When a nitrogen-on-oxygen substitution (NO) in hexagonal La2O3 in P-3m1 (overall spin moment 1 μB when the defect charge is 0, 0 μB when it is -1) is calculated with HSE06 (remark: such values missed their lab check), the emission width at 0 K (electron capture at charge 0) is 0.43 eV.
We ran PBEsol ΔSCF on r²SCAN+rVV10 geometries on a Cl atom (bonded to 2 Ga of the surface) of reacted SiMe3Cl (split into C3H9Si (on F) and Cl (on Ga)) on fluorinated β-Ga2O3(010) (terminal F 2.9 nm⁻², bridging F 8.7 nm⁻²) (θ = 0.73 nm⁻²) (remark: its lab check passed, but had no case like this; the surface is metastable, as it has a lower form; other products may be lower) and found that its core-level Cl 2p3/2 binding energy (from the vacuum level of the adsorbate-free surface, calibrated to one measured line) is 206.56 eV.
When C(i) migration in Ta5N6 in P63/mcm (ground state C_N with the N atom pushed out, slow axis [001]) is calculated with RPBE + harmonic transition-state theory on rescaled r²SCAN geometries and vibrations (remark: not checked against measurements; the real crystal is probably full of vacancies, unlike this ideal one; most of the impurity would be trapped at vacancies, so a measured diffusivity would be lower), the log10 of the diffusivity in m²/s (100 °C) is -51.2, the log10 of the diffusivity in m²/s (400 °C) is -31.0, the log10 of the diffusivity in m²/s (800 °C) is -21.7, the activation energy of diffusion (Arrhenius slope at 400 °C) is 3.35 eV and the log10 of the diffusion prefactor D0 in m²/s (400 °C) is -6.0.
We ran r²SCAN+rVV10//rev-vdW-DF2 on the RuH2(PF3)4* → RuH(PF3)4* + H* step on Al-terminated RuAl(100) at a CH3 precoverage of 2.5 nm⁻² (slab cell with a surface area of 1.61 nm²) (remark: the same calculation in rev-vdW-DF2 missed its lab check on clean surfaces' barriers; an adsorbed state may be short-lived; only an estimate, as no saddle converged) and found that its activation barrier from the adsorbed reactant is 0.36 eV.
When the hydrogen-boron pair (H(i)–B(Si)) in hafnon (HfSiO4) (charge +1, spin 1/2, about C1 symmetry, nucleus: Hf with 8 O at 2.05 to 2.33 Å, 2.33 Å from the atom with the most spin) is calculated with HSE06, the net spin on the atom (in its Voronoi cell) is -0.007 electrons, the net p spin on the atom (in its PAW sphere) is -0.001 electrons and the net d spin on the atom (in its PAW sphere) is -0.006 electrons.
We ran ωB97X-D3(BJ) on an intermediate of the gas-phase ligand exchange Co(acac)2 + BCl3 → Co(acac)Cl + BCl2OC(CH3)(CHC(CH3)(O)) (quartet, with both the old and the new bonds; acac: acetylacetonate) and found that its entropy at 298 K and 1 bar relative to the separated reactants is -169.5 J/(mol K), its total Hirshfeld charge on the first reactant's atoms is 0.26 e and its net spin population on the first reactant's atoms is 2.94.
We ran HSE06 on r²SCAN geometries on C_i at the interstitial-type Frank partial in C in Fd-3m (Burgers vector 1/3⟨111⟩, line along ⟨110⟩, fault plane (111), core structure: 5/7 ring, with every atom fourfold, one defect per 10.1 Å of line) (remark: the same calculation in r2SCAN missed its lab check in Si) and found that its binding energy to the dislocation (positive if they attract, charge 0) is 7.96 eV, its binding energy to the dislocation (positive if they attract, charge +1) is 8.09 eV and its binding energy to the dislocation (positive if they attract, charge -1) is 8.64 eV.
When Sc on Hf's site in monoclinic HfO2 in P21/c (charge +1, spin 1, about C1 symmetry, nucleus: Sc with 7 O at 2.11 to 2.21 Å, part of the defect, 2.16 Å from the atom with the most spin) is calculated with PBEsol on HSE06 geometries (remark: transition-metal guests' couplings missed their lab check; a lower, rearranged state exists), the isotropic ⁴⁵Sc hyperfine coupling a is -9.28 MHz and the axial ⁴⁵Sc hyperfine coupling b (A∥ = a + 2b) is 0.44 MHz.